Crystal  Symmetry  Case  Theory  DOS within ~0.4 eV of EF [states/eV per atom]
NbSSe  R3m  P_S, 8.33% P doping  DFT (PBEsol)  0.566